Task: estimate the TASK result for an interstitial O atom close to the interface of amorphous HfO2 with single-layer MoS2 (0.4 Å into the monolayer MoS2 from interface 1, bonded to 3 Hf at charge +1, bonded to 3 Hf at charge -2) (remark: one site in one model; shallow levels aren't counted; includes a wider rearrangement of the stack; the defect moves or rebonds away from this site; its depth differs with its charge).
Answer: stable charge q (EF at the ML MoS2 VBM) 0.00 e and stable charge state with the Fermi level at the conduction band minimum of monolayer MoS2 -2 e

Q: What does HISS give for an S vacancy near the interface of amorphous Al2O3 on single-layer MoS2 (monolayer MoS2 side of interface 1, 1.5 Å in, site with 3 Mo neighbours) (remark: one site in one model; shallow levels aren't counted; a broken-symmetry spin state)?
A: The stable charge q (EF at the ML MoS2 VBM) is 1 e and the stable charge state with the Fermi level at the conduction band minimum of monolayer MoS2 is -2 e.